First-principles data

When an Os-on-In substitution in bixbyite In<sub>2</sub>O<sub>3</sub> (charge +3, spin 1, on the In site with 6 O at a mean 2.19 Å, about C2 symmetry, nucleus: In with 6 O at 2.13 to 2.41 Å, 3.43 Å from the atom with the most spin, mean of 2 alike) is calculated with HSE, the quadrupole coupling eQVzz/h of ¹¹⁵In is 205 MHz, the field-gradient asymmetry η is 0.52, the net spin on the atom (in its Voronoi cell) is 0.007 electrons, the net s spin on the atom (in its PAW sphere) is 0.003 electrons, the net p spin on the atom (in its PAW sphere) is 0.003 electrons and the net d spin on the atom (in its PAW sphere) is 0.001 electrons. When Li on Zn's site next to interstitial F in InGaZnO4 (P2/m) (Ga and Zn ordered in rows, charge +1, spin 3/2, about C1 symmetry, nucleus: In with 6 O at 2.15 to 2.25 Å, 5.08 Å from the atom with the most spin) is calculated with r2SCAN on HSE06 geometries, the quadrupole coupling eQVzz/h of ¹¹⁵In is 188 MHz and the net spin on the atom (in its Voronoi cell) is -0.001 electrons. We ran PBEsol on HSE06 geometries on a Mn-on-Ga substitution paired with an In-on-Ga substitution in wurtzite GaN (P6<sub>3</sub>mc, No. 186) (charge +2, spin 1, about C1 symmetry, nucleus: In with 4 N at 2.08 to 2.18 Å, part of the defect, 3.25 Å from the atom with the most spin) and found that its quadrupole coupling eQVzz/h of ¹¹⁵In is 209 MHz and its net spin on the atom (in its Voronoi cell) is 0.011 electrons.